Computed values

The point defect He_i in niobium(III) oxide (space group C2/c, #15) was studied in DFT-r2SCAN, where its M_tot(host cell + one He atom) − M_tot(host cell) equals 0.00 Bohr magnetons.